Simulation summary

Task: estimate the HSE06 hybrid DFT result for an O vacancy with 2 added H atoms near the amorphous Al2O3/bixbyite In2O3(001) interface (d_int = 1.9 Å (in a-Al2O3, from interface #1)) (remark: one site in one model; the passivant doesn't stay bonded at the defect).
Answer: total spin magnetisation in charge state +4 0.00 μB

Task: estimate the HSE06 hybrid DFT result for Ti_Mo–H_ad defect pair in a free-standing trigonal-prismatic (2H) MoTe2 monolayer (remark: the same atoms are lower as another defect; the spin is unsure; may be a broken-symmetry spin state; such sites, shapes and spins missed their lab check).
Answer: overall spin moment when the charge is +1 0.0 μB

Q: What does HSE06 hybrid DFT give for a Ga DB backed by three N atoms near the GaN(1-100)/SiO2 interface (depth in GaN = 0.7 Å, relative to interface 2) (remark: one site in one model)?
A: The total spin magnetisation in charge state -1 is 0.00 μB, the shortest bond length of the Ga atom, to N, charge state -1 is 2.194 Å and the IAO charge on the gallium atom (q = -1) is 0.27 e.

Q: What does HSE06 hybrid DFT give for interstitial C near the interface of SiO2 on 4H-SiC(1-100) (0.9 Å into the 4H-SiC from interface 1, bonded to 3 C at charge +2, bonded to 3 C + 1 Si at charge -4) (remark: one site in one model; the defect moves or rebonds away from this site)?
A: The total spin magnetisation in charge state 0 is 0.00 μB, the shortest interatomic distance from the C atom to a bonded neighbor, C, charge state 0 is 1.412 Å and the IAO charge on the carbon atom (q = 0) is 0.12 e.

Q: What does HSE06 hybrid DFT give for missing O atom with S added, near the boundary of amorphous SiO2 on amorphous InGaZnO4 (model 2) (d_int = 0.5 Å (in a-InGaZnO4, from interface #2)) (remark: one site in one model)?
A: The total spin magnetisation in charge state +1 is 1 μB, the shortest bond length of the S atom, to Si, charge state +1 is 2.109 Å, the IAO charge on the sulfur atom (q = +1) is -0.11 e and the maximum on-site spin moment from Hirshfeld partitioning, on S, charge state +1 is 0.61 μB.

Task: estimate the HSE06 hybrid DFT result for the Re_Mo defect in freestanding single-layer 2H-MoS2 at −2% biaxial strain (remark: such sites, shapes and spins missed their lab check).
Answer: overall spin moment when the charge is +1 0.0 μB, Re–S bond length to the nearest neighbor (q = +1) 2.36 Å, net atomic charge of Re from Bader analysis, charge state +1 1.01 e, overall spin moment when the charge is 0 1 μB, Re–S bond length to the nearest neighbor (q = 0) 2.34 Å and net atomic charge of Re from Bader analysis, charge state 0 1.02 e

Task: estimate the HSE06 hybrid DFT result for O vacancy with added Cl near the amorphous HfO2/amorphous In2O3 interface (d_int = 2.0 Å (in a-HfO2, from interface #1)) (remark: one site in one model).
Answer: total spin magnetisation in charge state +2 1 μB, shortest bond length of the Cl atom, to Hf, charge state +2 2.521 Å, IAO charge on the chlorine atom (q = +2) -0.18 e and maximum on-site spin moment from Hirshfeld partitioning, on O, charge state +2 0.54 μB

Task: estimate the HSE06 hybrid DFT result for a Si dangling bond (backed by two Si and one O) near the interface of SiO2 on Si(001) (1.3 Å into the Si from interface 1) (remark: one site in one model).
Answer: total spin magnetisation in charge state 0 1 μB, shortest bond length of the Si atom, to O, charge state 0 1.639 Å, IAO charge on the silicon atom (q = 0) 0.54 e and maximum on-site spin moment from Hirshfeld partitioning, on Si, charge state 0 0.58 μB

Task: estimate the HSE06 hybrid DFT result for B adatom on free-standing monolayer 2H-WS2 (remark: the same atoms are lower as another defect; such sites, shapes and spins missed their lab check).
Answer: overall spin moment when the charge is -1 0.0 μB, B–S bond length to the nearest neighbor (q = -1) 1.82 Å and net atomic charge of B from Bader analysis, charge state -1 1.11 e

Q: What does HSE06 hybrid DFT give for near-interfacial O_i defect in an a-HfO2/a-In3GaZn2O8 stack (1.8 Å into the amorphous In3GaZn2O8 from interface 1, bonded to 1 Hf + 1 In + 1 O at charge +2, bonded to 2 Hf + 1 Zn at charge -2) (remark: one site in one model)?
A: The total spin magnetisation in charge state 0 is 0.00 μB, the shortest interatomic distance from the O atom to a bonded neighbor, O, charge state 0 is 1.417 Å and the IAO charge on the oxygen atom (q = 0) is -0.42 e.

Task: estimate the HSE06 hybrid DFT result for near-interfacial O_i defect in an a-Al2O3/a-InGaZnO4 stack (depth of 0.5 Å in amorphous InGaZnO4 from interface 1, 1 O neighbor(s) in charge state +2, 2 Ga and 1 Zn neighbor(s) in charge state -2) (remark: one site in one model).
Answer: total spin magnetisation in charge state +2 2 μB, shortest interatomic distance from the O atom to a bonded neighbor, O, charge state +2 1.198 Å, IAO charge on the oxygen atom (q = +2) 0.18 e and maximum on-site spin moment from Hirshfeld partitioning, on O, charge state +2 1.05 μB

Q: What does HSE06 hybrid DFT give for the Si_DB–Cl complex (Si back-bonded to Ge, O and Si) close to the interface of the HfO2/SiO2 bilayer with Si0.5Ge0.5(001) fully strained to Si (interface 1 (upper (001) face of Si0.5Ge0.5 under SiO2), 0.6 Å into Si0.5Ge0.5) (remark: one site in one model)?
A: The total spin magnetisation in charge state 0 is 0.00 μB, the shortest bond length of the Cl atom, to Si, charge state 0 is 2.074 Å and the IAO charge on the chlorine atom (q = 0) is -0.28 e.

Q: What does HSE06+D3(BJ) give for a singly coordinated O bonded to one Hf near the a-HfO2/monolayer WS2 interface (d_int = 2.0 Å (in a-HfO2, from interface #1)) (remark: one site in one model)?
A: The total spin magnetisation in charge state 0 is 1 μB, the shortest bond length of the O atom, to Hf, charge state 0 is 2.052 Å, the IAO charge on the oxygen atom (q = 0) is -0.46 e and the maximum on-site spin moment from Hirshfeld partitioning, on O, charge state 0 is 0.78 μB.

Q: What does HSE06 hybrid DFT give for Y on Hf's site near the interface of monoclinic HfO2(001) on amorphous SiO2 (0.9 Å from interface 2 on the m-HfO2 side, 7-fold O-coordinated site) (remark: one site in one model)?
A: The total spin magnetisation in charge state 0 is 1 μB, the shortest bond length of the Y atom, to O, charge state 0 is 2.049 Å, the IAO charge on the yttrium atom (q = 0) is 1.33 e and the maximum on-site spin moment from Hirshfeld partitioning, on O, charge state 0 is 0.74 μB.

Task: estimate the r2SCAN meta-GGA result for an isolated Ca atom dissolved in a-SiOₓ of composition x = 1.5 (charge state +1, averaged over cells) (remark: the glass is a bond-switching model).
Answer: net spin moment at the start of migration 1 μB, nearest-neighbour distance of Ca in the initial state of migration 2.37 Å and network deformation energy of the glass in the initial configuration of the diffusion hop 1.09 eV

Q: What does HSE06 hybrid DFT give for interstitial H near the interface of ZrO2/SiO2 on Si(001) (1.0 Å into the Si from interface 1, the upper (001) face of Si against SiO2, bonded to 2 Si at charge +1, bonded to 1 Zr at charge -1) (remark: one site in one model; its depth differs with its charge)?
A: The total spin magnetisation in charge state -1 is 0.00 μB, the shortest bond length of the H atom, to Zr, charge state -1 is 1.834 Å and the IAO charge on the hydrogen atom (q = -1) is -0.27 e.